Compound & Symmetry & System & Theory & Result & expt. \\
\hline
ZnCoOS & No. 156 & -2.4% biaxial strain in the (0001) plane & PBEsol & unit cell dimension a 3.356 Å; lattice parameter c 5.807 Å; volumetric mass density 5.052 g/cc; nearest-neighbor distance averaged over all atoms 2.027 Å; shortest S–X distance (X in the first shell) 2.218 Å; maximum distance from S to its first-shell neighbors 2.241 Å & - \\
anti-NiAs-type niobium mononitride & - & +1.6% uniaxial strain along [1-100] & r²SCAN & unit cell dimension a 2.956 Å; lattice parameter c 5.835 Å; volumetric mass density 8.142 g/cc; nearest-neighbor distance averaged over all atoms 2.235 Å; shortest Nb–X distance (X in the first shell) 2.235 Å; maximum distance from Nb to its first-shell neighbors 2.243 Å & unstrained NbN (hexagonal): density 8.43 g/cm³; unstrained NbN (hexagonal, P63/mmc): a = 2.968, c = 5.548 Å \\
Fe5Mn & No. 10 & +1% biaxial strain in the (010) plane & PBEsol & unit cell dimension a 2.425 Å; lattice constant b 3.915 Å; lattice parameter c 6.899 Å; volumetric mass density 8.474 g/cc; nearest-neighbor distance averaged over all atoms 2.409 Å; shortest Mn–X distance (X in the first shell) 2.406 Å & - \\
otavite (cadmium carbonate) & No. 167 & - & r²SCAN & unit cell dimension a 4.963 Å; lattice parameter c 16.29 Å; volumetric mass density 4.944 g/cc; nearest-neighbor distance averaged over all atoms 1.494 Å; shortest Cd–X distance (X in the first shell) 2.305 Å; maximum distance from Cd to its first-shell neighbors 2.305 Å & a = 4.923, c = 16.287 Å (calcite type), density 5 g/cm³ (otavite) \\